DFT results

PBEsol, from the optical spectrum predicts that ZrW2B4 (Immm) (wavelength: 633, thickness: 10) has an intraband plasma frequency of 5.70 eV. r2SCAN+rVV10, from the optical spectrum predicts that Sr2C6P (P-3m1) has an intraband plasma frequency of 3.95 eV.